Calculated properties

Within DFT (r2SCAN), CaLaAuSn (F-43m) is found to have a lattice constant a of 7.636 Å.

Be substituting for Zn in Ag2ZnSiO4 (Pc) (1 in 4) was studied in MACE-MPA-0 (machine-learned potential), where its substitution energy equals -2.32 eV.

Within hybrid DFT (HSE06), the (001) surface of V2Pt (Fmmm) (17.6 Å film) (remark: doubtful: it includes the strain energy of another functional's geometry) is found to have a surface energy of 3.54 J/m2.

Within SCAN+rVV10, the V_Ga× defect (site 1 of 4) in InGa₄NAs₄ (R3m, rhombohedral) (supercell of 40 atoms) (remark: doubtful: the moment doesn't fit the electron count, so bands are partly filled on this k-mesh) is found to have a net spin moment of the cell of 0.778 μB and a largest spin moment on one atom of 0.157 μB.

Within DFT (r2SCAN), Y6Bi5Te (C2/m) is found to have a shortest distance between two atoms of 3.120 Å.

Within hybrid DFT (HSE06), the Sb_Se defect in Ba₄SeTe₃ (Cmmm, orthorhombic) (substituted fraction x = 1/4) is found to have a net spin moment of the cell of 1 μB and a largest spin moment on one atom of 0.596 μB.

Within MS1, Bi substituting for Te in Pb4Se3Te (P4/mmm) (1 in 4) (remark: doubtful: it includes the strain energy of another functional's geometry) is found to have a substitution energy of 1.41 eV.

Within DFT (r2SCAN), the Oᵢ× defect in SrAu₄Sb (F-43m, cubic) (supercell of 24 atoms) is found to have a largest shift of a host atom of 0.494 Å.

Within LAK, the (0001) face of trimagnesium dibismuthide (Mg₃Bi₂) (R-3c, rhombohedral) (film 17.2 angstroms in thickness) (remark: doubtful: it includes the strain energy of another functional's geometry) is found to have a surface energy of 0.33 J/m2.

The Y_Ta defect in elemental tantalum (Ta) (Im-3m, cubic) (x_Y = 1.85%) was studied in DFT-PBEsol, where its density of states within about 0.4 eV of the Fermi level equals 1.279 states/eV per atom.

The V_Cu× defect in YCu₃Al₂ (P6/mmm, hexagonal) (supercell of 36 atoms) was studied in DFT (LDA), where its density of states within about 0.4 eV of the Fermi level equals 0.487 states/eV per atom.

hexagonal tantalum diboride was studied in hybrid DFT (HSE06), where its density of states within about 0.4 eV of the Fermi level equals 0.270 states/eV per atom.

Within DFT-PBEsol, the (101) surface of TiNb2Ga2 (P4/mbm) (12.4 Å film) is found to have a work function of 4.00 eV.

Within SG4, a neutral Sc-on-Pd antisite in Sc4Pd2AgGa (R-3m) (32-atom cell) is found to have a density of states within about 0.4 eV of the Fermi level of 0.875 states/eV per atom.

The (001) face of ZrIn₂ (I4₁/amd, tetragonal) (film 20.3 angstroms in thickness) was studied in DFT-PBEsol, where its surface energy equals 1.20 J/m2.

Within r2SCAN+D4, Rb₂K₂OBr₂ (I4/mmm, tetragonal) is found to have a theoretical band gap of 1.34 eV.